optB88-vdW on rev-vdW-DF2 geometries run on pristine Ni(111), ordered monolayer of the phosphonic acid C18H39O3P (R-PO(OH)2 → RPO3* + H2, R = octadecyl), molecular coverage 3.21 nm⁻², 1 per periodic cell (remark: not checked against measurements; uncertain by about 0.2 μB) finished: change in the ferromagnetic slab's spin moment on coating = 0.4 μB per molecule
optB88-vdW on rev-vdW-DF2 geometries run on bare Co(0001), ordered monolayer of the alkyne C12H5F17 (R-C≡CH → RCC* + ½ H2, R = 1H,1H,2H,2H-perfluorodecyl), 3.17 molecules per nm², 1 per cell (remark: not checked against measurements; uncertain by about 0.2 μB) finished: change in the ferromagnetic slab's spin moment on coating = -1.5 μB per molecule